Calculated properties

r²SCAN with HSE06 band edges gives Ce substituting for Dy in cubic dysprosia (at the 8a Wyckoff position with 6 O nearest neighbours, average distance 2.28 Å) (remark: less sure for a partly filled d or f shell; the host's gap may be too narrow; not checked against measurements) a donor level (0/+1) above Ev of 3.42 eV and a donor level (0/+1) below Ec of 2.03 eV.
rev-vdW-DF2 predicts that incoming N atom adsorbed on Mo(110) with 1.8 CH2CHCHCH2 per nm² already on the surface (surface cell area 1.12 nm²) (remark: this method missed its lab check on clean surfaces; the layer has a lower arrangement that the search missed) has a formation energy w.r.t. NH3(g) + H2(g) of -1.08 eV and an adsorption energy difference from the bare surface (positive if weaker) of -0.13 eV.
HSE06 ΔSCF on r²SCAN+rVV10 geometries predicts that a C atom (bonded to H, O and 2 C) of intact adsorbed AlMe2(OiPr) on fluorinated (-111) face of monoclinic-phase HfO2 carrying 18.3 fluorine atoms per square nanometer (at a coverage of 0.76/nm²) (remark: not checked against measurements; the surface is metastable, as it has a lower form; a bond of the surface opens) has a C 1s core-level shift with respect to C bound to H, O and 2 C in gas-phase dimethylaluminum isopropoxide of 2.02 eV.
r²SCAN+rVV10 on rev-vdW-DF2 geometries predicts that an ordered monolayer of the amine C4H11N (R-NH2 → RNH2*, R = butyl) on rutile SnO2, clean (110) surface (remark: this kind of calculation missed its lab check; sensitive to the slab's thickness; at one density or more, not every molecule is bonded to the surface) has a molecular areal density of lowest energy per molecule (candidates 2.33, 3.11 and 4.66) of 2.33 molecules/nm².
r²SCAN on HSE06 geometries gives O on N's site next to O on N's site in h-BN (P63/mmc) (at the measured lattice, charge -1, spin 1/2, about C1 symmetry, nucleus: N with 3 B at 1.40 to 1.45 Å, 2.39 Å from the atom with the most spin) (remark: the sign means little, as η is near 1) a ¹⁴N nuclear quadrupole coupling constant of -0.60 MHz.
r²SCAN predicts that interstitial O near the a-Al2O3/a-InGa3Zn2O8 interface (1.9 Å into the amorphous InGa3Zn2O8 from interface 1, bonded to 2 Ga + 1 Zn at charge +1, bonded to 1 Ga + 1 In + 1 Zn at charge -2, Fermi level at the VBM of amorphous InGa3Zn2O8, against O2 molecules) (remark: one site in one model; includes a wider rearrangement of the stack; the defect moves or rebonds away from this site; not converged with the cell's size; not checked against measurements) has a formation energy for a defect charge of -2 of 2.53 eV.
LAK on r²SCAN geometries predicts that a Zn atom (neighbours O at 1.93 and 1.95 Å; nearest metal Zn at 2.69 Å; 3.19 Å from the defect) with the most spin in its sphere at an O vacancy holding one H (charge 0; as H on metal; the missing O was bonded to 1 In and 2 Zn; nearest metals Zn at 1.8 Å, Zn at 1.9 Å, In at 2.7 Å, Zn at 3.2 Å and Zn at 3.7 Å) in amorphous indium-zinc oxide (1:1 In:Zn) (remark: not checked against measurements; a learned potential made the glass; the isotropic part lacks core polarization; this form is never the stable one in HSE06) has an isotropic HFCC of ⁶⁷Zn of 655 MHz, a ⁶⁷Zn hyperfine coupling Axx (smallest-magnitude principal value) of 644 MHz, a ⁶⁷Zn hyperfine coupling Ayy (intermediate-magnitude principal value) of 645 MHz and a zinc-67 principal hyperfine parameter A of largest magnitude of 677 MHz.
PBEsol ΔSCF on r²SCAN+rVV10 geometries predicts that an F atom (in F5W; bonded to W) of the adsorbed product of the step O-H* + WF6 → O-WF5* + HF on Ge(100)-(2×1):H,OH with one of each on every dimer and all OH along the same edge of the row (at a coverage of 0.78/nm²) (remark: its lab check passed, but had no case like this; the product may have lower forms; less sure, as electrons probably drifted into a level that the hole pulls down) has a F 1s core ionization energy (relative to the vacuum level of the surface with no adsorbate, calibrated using one experimental peak) of 689.53 eV.
RPBE on r²SCAN geometries predicts that Au diffusion by exchange with a vacancy in zirconium disilicide (Cmcm) (substitutional on the Zr site, bound to V_Zr, lattice parameters c < a < b) (remark: not checked against measurements; activation energies built on it missed their lab check) has an activation energy for migration in the [100] direction of 3.41 eV and a highest saddle-point energy for solute jumps, relative to the most stable solute–vacancy pair of 3.41 eV.
harmonic transition-state theory on r²SCAN+rVV10//rev-vdW-DF2 predicts that the surface reaction Si2H6_ads → SiH3SiH2_ads + H_ads on Rh(111) with 11.9 × 10¹⁴ cm⁻² of preadsorbed F (surface cell area 1.01 nm²) (remark: the same calculation in rev-vdW-DF2 missed its lab check on clean surfaces' barriers; the saddle has no imaginary mode on a rigid slab; the slab's lower magnetic state isn't used; may be too fast, as any rise to the separated fragments isn't counted; a reactant or product has no intact minimum) has a base-10 logarithm of the reaction probability per incident gas molecule at 300 °C, if not blocked by the layer of 0.0.
binary-encounter-Bethe (BEB) theory on Hartree-Fock orbitals with an ωB97M-V threshold predicts that gaseous SiH(NiPr2) (name: (diisopropylamido)hydridosilicon) (remark: this method missed its lab check) has a maximum total EI cross section of 21.5 Å².
r²SCAN molecular dynamics gives the recoil ejection of Cl from the surface of initially bare cubic TaN(100), then modified (added Cl: 10.4 per nm²) (kick along the outward normal to the Cl atom, which has 1 Cl-Ta bond to the surface and is outermost, 0.77 nm² cell at 0 K, one trajectory after a recoil of 5.141 eV) a normal kinetic energy of the Cl atom at 9.92 fs of 4.61 eV, a normal kinetic energy of the Cl atom at 21.26 fs of 3.47 eV, a normal kinetic energy of the Cl atom at 34.33 fs of 2.40 eV, a normal kinetic energy of the Cl atom at 49.64 fs of 1.59 eV, a normal kinetic energy of the Cl atom at 66.46 fs of 1.11 eV and a normal kinetic energy of the Cl atom at 88.92 fs of 0.80 eV.
r²SCAN on HSE06 geometries gives a missing O atom paired with S substituting for O in beta-gallium(III) oxide (C2/m) (charge +1, spin 1/2, on the O site with 3 Ga at a mean 1.91 Å and the O site with 3 Ga at a mean 1.91 Å, about C1 symmetry, nucleus: Ga with 5 O at 1.90 to 2.05 Å, 3.43 Å from the atom with the most spin) (remark: this charge is never the stable one; the isotropic part lacks core polarization; in a test radical the isotropic part was over 25% off the all-electron value) an isotropic hf interaction constant a of ⁶⁹Ga of 231 MHz and a ⁶⁹Ga anisotropic hyperfine parameter b (A∥ = a + 2b) of 13.1 MHz.
r²SCAN+rVV10 predicts that Re_5 adsorbed on pristine β-Mo2N(001) (unreacted with the surface) (remark: this method missed its lab check; rests on an intact structure that is metastable against reacting with the surface; the slab's magnetism may be an artefact) has a flat-lying to heaped or upright conversion energy of -1.06 eV.
r²SCAN gives interstitial H defect near the a-SiO2/β-Ga2O3 interface with (-201) orientation (5.2 Å into the β-Ga2O3 from interface 2, bonded to 1 O at charge +1, bonded to 2 Ga at charge -1, Fermi level at the VBM of β-Ga2O3, against H2 molecules) (remark: one site in one model; not checked against measurements) a formation energy for a defect charge of +1 of -1.81 eV and a formation energy for a defect charge of -1 of 4.14 eV.
r²SCAN-D4/SMD//B3LYP-D4 gives the aqueous cleavage of the Si-O bond of Si(OSi(OH)3)2F-OSi(OH)3 (a cluster model of SiO2) by OH⁻ (3 extra explicit H2O, [etchant] = 1 M, associative pathway) (remark: this method missed its lab check; in ωB97M-V/SMD it lies below a neighboring minimum, so is no barrier from that side) a Gibbs free energy of the second transition state (H transfer) relative to the separated reactants at 25 °C of -8.7 kJ/mol.